Calculated properties

[LDA] triclinic HgTeCl [P-1, #2]: mean electron effective mass = 0.17 electron masses
[TM] monoclinic GaAl4InP3Sb3 [Pm, #6] (remark: doubtful: the cell isn't fully relaxed): mean electron effective mass = 0.41 electron masses
[r2SCAN] Cu4ZnCdSi2S4Se4 [P1]: mean electron effective mass = 0.18 electron masses
[PBEsol] orthorhombic Ba5SrTi4O14 [Amm2, #38]: mean electron effective mass = 0.61 electron masses
[r2SCAN] cubic TaPtAl [F-43m, #216]: mean electron effective mass = 0.18 electron masses
[r2SCAN] monoclinic K2MgZrSeS3 [Pm, #6]: mean electron effective mass = 0.64 electron masses
[LDA] orthorhombic ScTeI [Pmmn, #59], 2D sheet, 1-layer-thick film: mean electron effective mass = 0.59 electron masses
[HISS] orthorhombic BiSbTe3 [Pmn2_1, #31], 2D sheet, 2 monolayers: mean electron effective mass = 0.15 electron masses
[EV93] orthorhombic Ca2ZnO3 [Cmc2_1, #36]: mean electron effective mass = 0.46 electron masses
[rVV10] rhombohedral Ge6SnSe8 [R-3, #148], 2D sheet, 1-layer-thick film: mean electron effective mass = 0.44 electron masses
[LDA] NbSe2IBr [P-1], sheet, 2 layers (remark: doubtful: the result may have an error that comes from the set-up or the analysis): mean electron effective mass = 0.85 electron masses
[r²SCAN+rVV10] SnGeS3 [P21/c], sheet, 1 layer: mean electron effective mass = 0.51 electron masses
[r²SCAN+D3(BJ)] monoclinic In4Se5S3 [Cm, #8]: mean electron effective mass = 0.21 electron masses
[SOGGA] monoclinic BaCaB4F16 [C2/m, #12]: mean electron effective mass = 1.29 electron masses
[HSE06] monoclinic AgInSe2O8 [C2/m, #12]: mean electron effective mass = 0.42 electron masses
[r²SCAN+SOC] tetragonal Cs2TlCl5 [I4mm, #107]: mean electron effective mass = 0.78 electron masses